Computed values

With vdW-DF, we obtain for AlB2N3 (C2/m) (at 0.5 gigapascals) (remark: doubtful) an electron effective mass of 0.73 electron masses.
Calculations on YLuAl2O6 (P-3m1) with TASK yield an electron effective mass of 0.43 electron masses.